DFT results

crystal	symmetry	system	functional	result
KTaO2F	P3121	(10-10) surface	r²SCAN	surface energy γ 0.7 J m⁻²
Ti2PbSrO6	I4mm	-	r2SCAN+rVV10	ΔE_f -3.1 eV per atom
MoIr2O6	P4_2/mnm	-	r2SCAN+U	density 9.74 g/cc; decomposition energy (negative if stable) 13 meV atom⁻¹; D(E_F) 0.15 per eV per atom
MnGeO4	Cmmm	-	HSE	theoretical smallest valence-to-conduction band separation at the same k-point 2.97 eV